Simulation summary

Crystal	System	Theory	Ge Bader charge q (ground state) [e]	Bader charge difference Δq of Ge (defective minus pristine crystal) [e]
quartz-type germanium(IV) oxide	F substitutional on O paired with an O vacancy (FO–VO), charge +1, atom: Ge with 3 O at 1.74 to 2.04 Å and 1 Ge at 2.48 Å, part of the defect	r²SCAN	1.76	-0.76